Calculated properties

According to r2SCAN ΔSCF on r2SCAN+rVV10 geometries, an O atom (in C4H12NO3Si; bonded to 2 O) of the adsorbed product of the step O-SiMe2(NMe2)* + O3 → O-SiMe(NMe2)(OOOMe)* (earlier: SiMe2(NMe2)2 binds at O-H and loses NMe2 as HNMe2) on α-cristobalite SiO2(101) with 4.9 single silanols per nm² (coverage 0.61 per nm²) (remark: its lab check passed, but had no case like this; the product may have lower forms) has an initial-state component of the O 1s binding energy shift with respect to the substrate line of 2.77 eV.